compound & symmetry & case & theory & magnetization M [μ_B/atom] \\
\hline
orthorhombic YFeO3 & Pnma & (100) surface, 8.3 Å film & r2SCAN meta-GGA & 0.85 \\